Calculated properties

When Ta3Cr2Ru [P4/mmm, no. 123] is calculated with r2SCAN meta-GGA (remark: metallic, and in good metals electrons carry most of the heat), the bulk over shear modulus is 2.49, the longitudinal sound speed is 5.16 km/s, the transverse sound speed is 2.64 km/s, the mean sound speed is 2.96 km/s, the Debye temperature is 356 K and the minimum lattice thermal conductivity is 0.95 W/(m K).